Computed values

crystal  space group  case  functional  remark  result
Nb4Se9I4  P4/nmm  -  r2SCAN+rVV10  -  site magnetic moment (max.) 0.30 μB; μ0M 0.00 T; energetic preference for ferromagnetism over the lowest-lying alternative ordering -2 meV per magnetic atom
Na5Mg10In4GaTe20  I-4  -  r2SCAN+rVV10  -  enthalpy of formation -0.85 eV atom⁻¹
double perovskite La2MgTiO6  -  -  DFT (r2SCAN)  -  enthalpy of formation -3.57 eV atom⁻¹
MoFeP  Pnma  -  DFT (r2SCAN)  the magnetic order is undecided  total magnetic moment per atom 0.00 μB per atom
VFeBi  F-43m  -  DFT (r2SCAN)  -  compression modulus 71 GPa
In2SnSe  I-42d  -  r2SCAN+rVV10  -  volume per atom 32.6 Å^3/atom
Gd4NiHf2O12  P-1  (1 1 1) surface plane, on: anion  DFT (r2SCAN)  -  H adsorption energy at an anion site -2.59 eV
HfZrO4  I-4m2  (100) surface  DFT (r2SCAN)  -  r2SCAN molecular adsorption energy of H2 -0.13 eV
YScSi  I4/mmm  elements: metals  DFT-PBEsol  -  formation energy E_f of the most favorable swap defect between two different elements 0.75 eV
Pb2IrO4  Pbam  -  DFT (r2SCAN)  -  total magnetic moment per atom 0.00 μB per atom
PaOs2Si2  I4/mmm  -  DFT (r2SCAN)  -  crystal density 13.35 g/cm3; energy relative to the most stable decomposition products -38 meV atom⁻¹; cohesive energy 7.15 eV atom⁻¹; electronic DOS g(EF) 0.54 per eV per atom
pyrochlore Pb2Os2O7  -  -  DFT (r2SCAN)  -  total magnetic moment per atom 0.00 μB per atom